Calculated properties

According to BEEF-vdW, Sn2ZnSr (010) [P21/m] (film thickness 11.3 Å) has a density of states N(E) averaged over approximately EF ± 0.2 eV of 0.441 states/eV per atom.
At the DFT (PBEsol) level, InNb3 (110) [P4/mmm] (film thickness 4.8 Å) shows a density of states N(E) averaged over approximately EF ± 0.2 eV of 1.322 states/eV per atom.